| crystal | space group | case | theory | remark | result |
|---|---|---|---|---|---|
| triclinic Ga$_{5}$Hg$_{4}$KS$_{12}$ | P1, #1 | (101) facet | DFT-r2SCAN | - | surface energy σ 0.37 J/m2 |
| orthorhombic Ba$_{2}$Sr$_{2}$O$_{7}$ | Pmma, #51 | (010) facet | r2SCAN+rVV10 | from the mean of two faces 0.8 eV apart | ionisation energy I at the semilocal level 3.60 eV; CBM depth below vacuum (semi-local functional) 0.32 eV |
| monoclinic Ag$_{2}$Y$_{7}$NaSi$_{6}$As$_{4}$ | Cm, #8 | - | a learned potential, on a structure that the potential relaxed and DFT didn't | - | MLIP-relaxed volume (no DFT relaxation) 21.62 A^3/atom; MLIP formation energy (MLIP-relaxed structure, no DFT relaxation) -0.939 eV/atom; MLIP energy above competing phases (MLIP-relaxed structure, no DFT relaxation) 67 meV/atom |
| monoclinic SnZrNa$_{2}$S$_{4}$ | P2/c, #13 | - | r2SCAN+rVV10 | - | formation energy from the elements -1.40 eV/atom |